| Formula | Space group | Method | Remark | Result |
|---|---|---|---|---|
| monoclinic S1 Si1 Te1(101) | C2/m, No. 12 | r2SCAN | - | ionization potential (IP) 5.8 eV |
| monoclinic C3 Ga1 N1 Si3 | Pm, No. 6 | r2SCANh | - | magnetization M 0.0 μB per atom |
| orthorhombic Al1 Er2(102) | Pnma, No. 62 | r2SCAN | - | WF 2.9 eV |
| ThMn12-type TiBe12 | - | r2SCAN | - | E_f -0.2 eV per atom |
| hexagonal Al1 Cu2 Sm1 | P63/mmc, No. 194 | r2SCAN | - | bulk elastic modulus 81 GPa |
| tetragonal Ba1 Cu1 Se2 | P4/nmm, No. 129 | r2SCAN+rVV10 | - | E_f -1.3 eV per atom |
| cubic In1 N1 Zr3(100) | Pm-3m, No. 221 | r2SCAN | on the Zr2N side of (100), with the saddle 2.96 eV below the gas | N2 dissociation barrier starting from the gas-phase molecule at the r2SCAN level 0.00 eV |
| Ti4RuAg | P4/mmm | r2SCAN | - | shear modulus G 74 GPa; E 189 GPa |